- 2D heterojunction of monolayer PtS$_2$ and polar α-In$_2$Se$_3$-structured monolayer Ga$_2$Te$_3$, 2×2 on √3×√3 R30°, polar layer lattice-matched by strain and polarized away from PtS$_2$, contact on its octahedral side: r2SCAN+rVV10 (remark: not checked against measurements) interlayer binding energy 14.60 meV/Å², interlayer spacing between the facing atomic planes 3.470 Å, electrostatic potential step (vacuum above minus below) -1.046 V, electron transfer from the polar layer to PtS2 5.04 ×10¹² cm⁻²
- 4-layer GaSe with layers AbbA, BccB, AbbA, BccB from the bottom, anions on the capital-letter sites, atomic planes listed from the bottom, A/B/C for anions and a/b/c for cations: optB86b-vdW (remark: not checked against measurements; sensitive to the choice of valence shells) interlayer binding energy (per interface) 18.73 meV/Å²
- a 6-layer stack of InSe in AbbA BccB AbbA BccB AbbA BccB stacking, sites lettered from the bottom, anions in capitals: optB86b-vdW (remark: not checked against measurements; sensitive to the choice of valence shells) interlayer binding energy (per interface) 18.84 meV/Å²
- parallel bilayer of CdI2-type CaBr2 sliding from AbC AbC to AbC BcA stacking, atomic planes listed from the bottom, A/B/C for anions and a/b/c for cations: r2SCAN+rVV10 (remark: not checked against measurements) interlayer binding energy (in AbC BcA stacking) 9.51 meV/Å², sliding barrier (out of AbC BcA stacking) 16.14 meV per unit cell, sliding barrier per area (out of AbC BcA stacking) 1.045 meV/Å², sliding barrier (out of AbC AbC stacking) 13.63 meV per unit cell, peak interlayer shear stress (out of AbC BcA stacking) 214 MPa
- bilayer of α-In$_2$Se$_3$-type In$_2$S$_3$, top layer fourfold side down and bottom layer fourfold side up, sliding from AcBbA BcCaB to AcBbA CaAbC stacking, biaxial strain ε = +2%, site order: bottom to top, uppercase = anion: optB86b-vdW (remark: not checked against measurements; a layer's own planes slip at some shifts, so it may keep its form only by symmetry; this method probably binds layers somewhat too strongly) interlayer binding energy 19.03 meV/Å²
- bilayer of GaSe-type Ga2SeTe (Se-Ga-Ga-Te from the bottom) on ZrSe2 sliding from AbC AccA to AbC BaaB stacking, stacking listed bottom to top, anions in uppercase, layers strained to a common in-plane lattice constant: r2SCAN+rVV10 (remark: not checked against measurements) interlayer binding energy (in AbC AccA stacking) 15.83 meV/Å², sliding barrier (out of AbC AccA stacking) 21.05 meV per unit cell, sliding barrier per area (out of AbC AccA stacking) 1.637 meV/Å², sliding barrier (out of AbC BaaB stacking) 9.01 meV per unit cell
- a 7-layer stack of H-MoTe2 in AbA BcB CaC AbA BcB CaC AbA stacking, sites lettered from the bottom, anions in capitals: optB86b-vdW (remark: not checked against measurements; sensitive to the choice of valence shells) interlayer binding energy (per interface) 24.98 meV/Å²
- a bilayer of MoSSe (Se-Mo-S from the bottom) on MoSSe (S-Mo-Se from the bottom) sliding from AbA BcB to AbA CaC stacking, at +2% biaxial strain, sites lettered from the bottom, anions in capitals: optB86b-vdW (remark: not checked against measurements; sensitive to the choice of valence shells) interlayer binding energy 24.40 meV/Å², sliding barrier 16.28 meV per unit cell, sliding barrier per area 1.737 meV/Å², peak interlayer shear stress 464 MPa
- a 4-layer stack of MoSe2 in AbA CaC BcB CbC stacking, sites lettered from the bottom, anions in capitals: optB86b-vdW (remark: not checked against measurements; sensitive to the choice of valence shells) interlayer binding energy (per interface) 25.10 meV/Å²
- a 5-layer stack of MoS2 in AbA BcB AbA BaB AbA stacking, sites lettered from the bottom, anions in capitals: rev-vdW-DF2 (remark: not checked against measurements; this method probably binds layers somewhat too strongly) interlayer binding energy (per interface) 22.72 meV/Å²
- parallel bilayer of GaSe-type AlS on HfS2 sliding from AbC AbbA to AbC BccB stacking, stacking listed bottom to top, anions in uppercase, layers strained to a common in-plane lattice constant: optB86b-vdW (remark: not checked against measurements; this method probably binds layers somewhat too strongly) interlayer binding energy (in AbC AbbA stacking) 21.09 meV/Å², sliding barrier (out of AbC AbbA stacking) 20.18 meV per unit cell, sliding barrier per area (out of AbC AbbA stacking) 1.812 meV/Å², sliding barrier (out of AbC BccB stacking) 6.45 meV per unit cell
- a stack of α-In2Se3 (fourfold side down), α-In2Se3 (fourfold side down) and α-In2Se3 (fourfold side up) (bottom to top) in AbBcA BcCaB CbAaC stacking, sites lettered from the bottom, anions in capitals: rev-vdW-DF2 (remark: not checked against measurements; rough, as the gap is nearly or fully closed; sensitive to the choice of valence shells) interlayer binding energy (per interface) 17.40 meV/Å²